First-principles data

## NiFeSb (space group R3m), cobalt incorporated on the nickel sublattice, on 1 of 8 sublattice sites
PET-OMat-S (machine-learned potential) results
remark: doubtful
substitution energy E_sub: -0.10 eV

## ordered W0.5Mo0.5O3 (space group P4mm), tantalum incorporated on the tungsten sublattice, on 1 of 4 sublattice sites
vdW-DF-C09 results
remark: doubtful: it includes the strain energy of another functional's geometry
substitution energy E_sub: -0.75 eV

## Sb2S3 (space group C2/m), germanium incorporated on the antimony sublattice (3-fold site), on 1 of 12 sublattice sites
r2SCAN+D3(BJ) results
substitution energy E_sub: 0.65 eV

## NaGe3P3 (space group Pmc21), arsenic incorporated on the phosphorus sublattice (site 1 of 3), on 1 of 12 sublattice sites
DFT-PBEsol results
remark: doubtful: it includes the strain energy of another functional's geometry
substitution energy E_sub: 0.07 eV

## YPdAl (space group P31m), Co substituting for Pd (9-fold site), 1 in 9
DFT-PBE results
remark: doubtful: it includes the strain energy of another functional's geometry
substitution energy E_sub: 1.50 eV

## Y3Ti3Al2C2 (space group Cmm2), indium incorporated on the aluminum sublattice (12-fold site), on 1 of 6 sublattice sites
DFT-PBE results
substitution energy E_sub: -0.18 eV

## MoS2, Fe substituting for Mo in a sheet, 1 in 12
DFT-PBE results
remark: doubtful: it includes the strain energy of another functional's geometry
substitution energy E_sub: 3.22 eV

## ScZnAlO4 (space group R3m), indium incorporated on the zinc sublattice, -3% biaxial strain in the (0001) plane (indexed on the ordered cell), 1 in 4
DFT-PBE results
remark: doubtful: it includes the strain energy of another functional's geometry
substitution energy E_sub: 2.05 eV

## Hf4Al3 (space group Cmmm), cadmium incorporated on the aluminum sublattice, on 1 of 12 sublattice sites
MACE-MPA-0 (machine-learned potential) results
substitution energy E_sub: 0.99 eV

## Ta3S2 (space group Aem2), titanium incorporated on the tantalum sublattice (site 4 of 4), on 1 of 24 sublattice sites
PET-OMAD-S+D3(BJ) (machine-learned potential) results
substitution energy E_sub: -0.46 eV

## MgSiO3 (space group C2/m), chlorine incorporated on the oxygen sublattice (site 2 of 3), on 1 of 18 sublattice sites
DFT (LDA) results
substitution energy E_sub: 6.31 eV

## PtPdNi2Si4 (space group Pm), Co substituting for Pt, 1 in 4
SevenNet-l3i5 (machine-learned potential) results
substitution energy E_sub: 0.28 eV